## grain-boundary C in fcc Cu (Σ19 symmetric tilt, (331) plane, [1-10] axis), one solute atom per 1.11 nm²
r2SCAN meta-GGA results
remark: not checked against measurements
surface segregation energy from an interstitial site in bulk Cu, solute at its most stable site on either fracture surface (negative if bound): -0.63 eV